First-principles data

At the DFT (r2SCAN) level, MgAu2HfO4 in P2/c shows a density of 10.14 g/cm^3, an energy relative to competing phases of 65 meV/atom and a cohesive energy per atom of 5.43 eV per atom.